{"compound": "non-crystalline HfO₂ with 6.7 surface OH groups per square nanometer", "system": "reaction OH* + BuCCH → C6H9* + H2O (BuCCH = 1-hexyne), 1.19 nm² surface unit cell, gas-phase pressure of 10 Pa", "method": "transition-state theory on rev-vdW-DF2//r²SCAN+rVV10", "remark": "this method missed its lab check on sticking probabilities; one patch of a glass that a learned potential made", "log10 of the net rate per site in s⁻¹, ignoring competing reactions (150 °C)": -5.4, "log10 of the net rate per site in s⁻¹, ignoring competing reactions (250 °C)": -3.8, "log10 of the net rate per site in s⁻¹, ignoring competing reactions (350 °C)": -2.8, "log10 of the net rate per site in s⁻¹, ignoring competing reactions (450 °C)": -2.3}
{"compound": "non-crystalline Al₂O₃ with 7.2 surface OH groups per square nanometer", "system": "reaction [C6H5O]* + MoCl5 → Cl* + [C6H5O]MoCl4 at a full inhibitor layer of phenol (bound by phenol + OH* → C6H5O* + H2O; 3.6 per nm²), less one molecule per cell,, 1.11 nm² surface unit cell, gas-phase pressure of 10 Pa", "method": "transition-state theory on optB88-vdW//r²SCAN+rVV10", "remark": "not checked against measurements; from a constrained structure, not a true saddle; one patch of a glass that a learned potential made; the products lie above the transition state; the separated products may be too high; the slab has a lower form; with estimated vibrations", "log10 of the net rate per site in s⁻¹, ignoring competing reactions (250 °C)": 2.3, "log10 of the net rate per site in s⁻¹, ignoring competing reactions (400 °C)": 2.9, "log10 of the net rate per site in s⁻¹, ignoring competing reactions (550 °C)": 2.5}
{"compound": "clean TiN (100) facet", "system": "reaction Ru(chd)(CO)3 → RuC9H8O3* (in which its C bonds to the surface's N; Ru(chd)(CO)3 = tricarbonyl(1,3-cyclohexadiene)ruthenium), 1.16 nm² surface unit cell, gas-phase pressure of 10 Pa", "method": "transition-state theory on r²SCAN+rVV10", "remark": "this method missed its lab check on sticking probabilities; a structure isn't fully relaxed; the product can fall back, so it assumes a further step that takes 1 s; with estimated vibrations", "log10 of the net rate per site in s⁻¹, ignoring competing reactions (150 °C)": -0.5, "log10 of the net rate per site in s⁻¹, ignoring competing reactions (250 °C)": -1.4, "log10 of the net rate per site in s⁻¹, ignoring competing reactions (350 °C)": -3.6, "log10 of the net rate per site in s⁻¹, ignoring competing reactions (450 °C)": -5.2}
{"compound": "clean W(110)", "system": "reaction [S]* + Zr(NMe2)4 → NMe2* + [S]Zr(NMe2)3* (Zr(NMe2)4 = tetrakis(dimethylamido)zirconium) at a full inhibitor layer of butanethiol (bound by BuSH → C4H9* + S* + ½ H2; 2.7 per nm²), 1.48 nm² surface unit cell, gas-phase pressure of 10 Pa", "method": "transition-state theory on rev-vdW-DF2//r²SCAN+rVV10", "remark": "not checked against measurements; from a constrained structure, not a true saddle; the product can fall back, so it assumes a further step that takes 1 s; with estimated vibrations", "log10 of the net rate per site in s⁻¹, ignoring competing reactions (150 °C)": -17.8, "log10 of the net rate per site in s⁻¹, ignoring competing reactions (250 °C)": -18.4, "log10 of the net rate per site in s⁻¹, ignoring competing reactions (350 °C)": -18.7}